Task: estimate the harmonic transition-state theory on r²SCAN+rVV10//rev-vdW-DF2 result for the reaction Al(Me-amd)(C2H5)* → Al(Me-amd)* + C2H5* on Al-terminated RuAl(100) (Me-amd: N,N'-dimethylacetamidinate) (remark: the same calculation in rev-vdW-DF2 missed its lab check on barriers).
Answer: log10 of the forward rate constant in s⁻¹ at 200 °C 2.2, log10 of the forward rate constant in s⁻¹ at 300 °C 4.2, log10 of the forward rate constant in s⁻¹ at 400 °C 5.6 and log₁₀(k_−1/s⁻¹), reverse step, per site with θ = 1 for each reacting adsorbate, T = 300 °C 8.1

Q: What does harmonic transition-state theory on rev-vdW-DF2 give for the reaction CH3CHOH* → CH3CHO* + H* on Co(0001) (remark: this method missed its lab check on barriers)?
A: The log10 of the forward rate constant in s⁻¹ at 200 °C is 8.4, the log10 of the forward rate constant in s⁻¹ at 300 °C is 9.3, the log10 of the forward rate constant in s⁻¹ at 400 °C is 10.0 and the log₁₀(k_−1/s⁻¹), reverse step, per site with θ = 1 for each reacting adsorbate, T = 300 °C is 2.8.

Q: What does harmonic transition-state theory on RPBE//rev-vdW-DF2 give for cyclo[CCHCH(O)CH₂CH₂CH]* + O* → cyclo[CCCH₂CH₂CH(O)CH]* + OH* on W(110)?
A: The log10 of the forward rate constant in s⁻¹ at 200 °C, per site at unit coverages is 2.1, the log10 of the forward rate constant in s⁻¹ at 300 °C, per site at unit coverages is 4.1, the log10 of the forward rate constant in s⁻¹ at 400 °C, per site at unit coverages is 5.5 and the log₁₀(k_−1/s⁻¹), reverse step, per site with θ = 1 for each reacting adsorbate, T = 300 °C is 7.4.

Task: estimate the harmonic transition-state theory on r²SCAN+rVV10//rev-vdW-DF2 result for the step in which adsorbed Rh(CH₂CHCH₂)(CO)₂ and adsorbed O react to give adsorbed Rh(CO)₂ and adsorbed CH₂CHCH₂O on Rh(111) (remark: the same calculation in rev-vdW-DF2 missed its lab check on barriers; the saddle is only one stage's, and another may be higher; DFT didn't follow the whole path; the slab's lower magnetic state isn't used).
Answer: log10 of the forward rate constant in s⁻¹ at 200 °C, per site at unit coverages -4.9, log10 of the forward rate constant in s⁻¹ at 300 °C, per site at unit coverages -1.7, log10 of the forward rate constant in s⁻¹ at 400 °C, per site at unit coverages 0.5 and log₁₀(k_−1/s⁻¹), reverse step, per site with θ = 1 for each reacting adsorbate, T = 300 °C 3.3

Q: What does harmonic transition-state theory on optB88-vdW//rev-vdW-DF2 give for Ti(NH₂)I* + H* → Ti(NH₂)* + HI* on TiN(100) (N/Ti termination) (remark: the same calculation in rev-vdW-DF2 missed its lab check on barriers; no saddle, and the path may rise further)?
A: The log10 of the forward rate constant in s⁻¹ at 200 °C, per site at unit coverages is -15.4, the log10 of the forward rate constant in s⁻¹ at 300 °C, per site at unit coverages is -10.2, the log10 of the forward rate constant in s⁻¹ at 400 °C, per site at unit coverages is -6.5 and the log₁₀(k_−1/s⁻¹), reverse step, per site with θ = 1 for each reacting adsorbate, T = 300 °C is 13.1.

Q: What does harmonic transition-state theory on r²SCAN+rVV10//rev-vdW-DF2 give for CF* → C* + F* on Cu(111) (remark: the same calculation in rev-vdW-DF2 missed its lab check on barriers)?
A: The log10 of the forward rate constant in s⁻¹ at 200 °C is -4.1, the log10 of the forward rate constant in s⁻¹ at 300 °C is -1.0, the log10 of the forward rate constant in s⁻¹ at 400 °C is 1.1 and the log₁₀(k_−1/s⁻¹), reverse step, per site with θ = 1 for each reacting adsorbate, T = 300 °C is 1.9.

Task: estimate the harmonic transition-state theory on RPBE//rev-vdW-DF2 result for the step in which adsorbed CH₃C(CH₂)O and adsorbed O react to give adsorbed CH₃C(CH)O and adsorbed OH on Ru(0001).
Answer: log10 of the forward rate constant in s⁻¹ at 200 °C, per site at unit coverages 3.1, log10 of the forward rate constant in s⁻¹ at 300 °C, per site at unit coverages 5.0, log10 of the forward rate constant in s⁻¹ at 400 °C, per site at unit coverages 6.4 and log₁₀(k_−1/s⁻¹), reverse step, per site with θ = 1 for each reacting adsorbate, T = 300 °C 5.0

Q: What does harmonic transition-state theory on optB88-vdW//rev-vdW-DF2 give for SiH₂F* → SiH₂* + F* on Mo(321) (remark: the same calculation in rev-vdW-DF2 missed its lab check on barriers)?
A: The log10 of the forward rate constant in s⁻¹ at 200 °C is 6.5, the log10 of the forward rate constant in s⁻¹ at 300 °C is 7.7, the log10 of the forward rate constant in s⁻¹ at 400 °C is 8.5 and the log₁₀(k_−1/s⁻¹), reverse step, per site with θ = 1 for each reacting adsorbate, T = 300 °C is 3.9.

Task: estimate the harmonic transition-state theory on RPBE//rev-vdW-DF2 result for the reaction SiH4* + Cl* → SiH3* + HCl* on Mo/Si-terminated tetragonal MoSi2(110).
Answer: log10 of the forward rate constant in s⁻¹ at 200 °C, per site at unit coverages 0.5, log10 of the forward rate constant in s⁻¹ at 300 °C, per site at unit coverages 2.6, log10 of the forward rate constant in s⁻¹ at 400 °C, per site at unit coverages 4.1 and log₁₀(k_−1/s⁻¹), reverse step, per site with θ = 1 for each reacting adsorbate, T = 300 °C 12.3

Task: estimate the harmonic transition-state theory on rev-vdW-DF2 result for the decomposition Al(C₂H₅)₃I* → Al(C₂H₅)₃* + I* over Al-terminated γ-TiAl(110) (remark: this method missed its lab check on barriers; only an estimate, as no saddle converged; further bonds break past the saddle).
Answer: log10 of the forward rate constant in s⁻¹ at 200 °C 9.3, log10 of the forward rate constant in s⁻¹ at 300 °C 9.9, log10 of the forward rate constant in s⁻¹ at 400 °C 10.3 and log₁₀(k_−1/s⁻¹), reverse step, per site with θ = 1 for each reacting adsorbate, T = 300 °C 9.2

Q: What does harmonic transition-state theory on RPBE//rev-vdW-DF2 give for CH₃N_ads → CH₃_ads + N_ads on aluminum-terminated theta-phase CuAl₂(001)?
A: The log10 of the forward rate constant in s⁻¹ at 200 °C is -4.3, the log10 of the forward rate constant in s⁻¹ at 300 °C is -1.1, the log10 of the forward rate constant in s⁻¹ at 400 °C is 1.1 and the log₁₀(k_−1/s⁻¹), reverse step, per site with θ = 1 for each reacting adsorbate, T = 300 °C is -4.4.

Task: estimate the harmonic transition-state theory on RPBE//rev-vdW-DF2 result for the reaction Mo(N(CH3)2)2N* + H* → Mo(N(CH3)2)N* + HN(CH3)2* on Mo/N-terminated β-Mo2N(001) (remark: the saddle is only one stage's, and another may be higher; DFT didn't follow the whole path).
Answer: log10 of the forward rate constant in s⁻¹ at 200 °C, per site at unit coverages -3.2, log10 of the forward rate constant in s⁻¹ at 300 °C, per site at unit coverages -0.3, log10 of the forward rate constant in s⁻¹ at 400 °C, per site at unit coverages 1.7 and log₁₀(k_−1/s⁻¹), reverse step, per site with θ = 1 for each reacting adsorbate, T = 300 °C 4.2

Task: estimate the harmonic transition-state theory on optB88-vdW//rev-vdW-DF2 result for HCHO(ads) → CH₂(ads) + O(ads) on Si-terminated tetragonal WSi₂(112) (remark: the same calculation in rev-vdW-DF2 missed its lab check on barriers; the surface itself rearranges).
Answer: log10 of the forward rate constant in s⁻¹ at 200 °C 5.5, log10 of the forward rate constant in s⁻¹ at 300 °C 6.9, log10 of the forward rate constant in s⁻¹ at 400 °C 7.8, log₁₀(k_−1/s⁻¹), reverse step, per site with θ = 1 for each reacting adsorbate, T = 300 °C -1.3 and reactive sticking coefficient at 300 °C (log10) 0.0

Q: What does harmonic transition-state theory on r²SCAN+rVV10//rev-vdW-DF2 give for the step in which adsorbed CCH₂CH₂CHCCH₂CHC and adsorbed O react to give adsorbed CCH₂CH₂CCCH₂CHC and adsorbed OH on Ir(211) (remark: the same calculation in rev-vdW-DF2 missed its lab check on barriers)?
A: The log10 of the forward rate constant in s⁻¹ at 200 °C, per site at unit coverages is -1.1, the log10 of the forward rate constant in s⁻¹ at 300 °C, per site at unit coverages is 1.4, the log10 of the forward rate constant in s⁻¹ at 400 °C, per site at unit coverages is 3.2 and the log₁₀(k_−1/s⁻¹), reverse step, per site with θ = 1 for each reacting adsorbate, T = 300 °C is -2.9.

Task: estimate the harmonic transition-state theory on rev-vdW-DF2 result for the reaction Si2* → 2 Si* on Al-terminated Al3Ti(110) (remark: this method missed its lab check on barriers).
Answer: log10 of the forward rate constant in s⁻¹ at 200 °C 10.2, log10 of the forward rate constant in s⁻¹ at 300 °C 10.7, log10 of the forward rate constant in s⁻¹ at 400 °C 11.0 and log₁₀(k_−1/s⁻¹), reverse step, per site with θ = 1 for each reacting adsorbate, T = 300 °C 9.0

Task: estimate the harmonic transition-state theory on r²SCAN+rVV10//rev-vdW-DF2 result for IrF* + H* → Ir* + HF* on the Si-terminated IrSi(011) surface (lattice parameters b < a < c) (remark: the same calculation in rev-vdW-DF2 missed its lab check on barriers; the saddle is only one stage's, and another may be higher; DFT didn't follow the whole path).
Answer: log10 of the forward rate constant in s⁻¹ at 200 °C, per site at unit coverages 4.6, log10 of the forward rate constant in s⁻¹ at 300 °C, per site at unit coverages 5.9, log10 of the forward rate constant in s⁻¹ at 400 °C, per site at unit coverages 6.9 and log₁₀(k_−1/s⁻¹), reverse step, per site with θ = 1 for each reacting adsorbate, T = 300 °C 12.5